Simulation summary

At the GGA-PBEsol level, Rb2WOCl5 [I4mm] shows a ΔEf of -1.63 eV atom⁻¹.